Computed values

We ran PBEsol on tetragonal ordered Cd0.5Mg0.5O in P-4m2 and found that its V/N is 14 A^3/atom. When a freestanding sheet of BiSbS3 is calculated with revPBE+D3(BJ), the computed band gap is 1.0 eV.